Computed values

| crystal | space group | theory | In 5s orbital occupancy per atom | VBM-referenced center of mass of the occupied In 5s partial DOS [eV] | In 5p orbital occupancy per atom | As 4s orbital occupancy per atom | VBM-referenced center of mass of the occupied As 4s partial DOS [eV] | As 4p orbital occupancy per atom |
|---|---|---|---|---|---|---|---|---|
| Ca5In2As6 | Pbam | r²SCAN+rVV10 | 1.1 | -6.58 | 2.0 | 1.7 | -10.43 | 4.3 |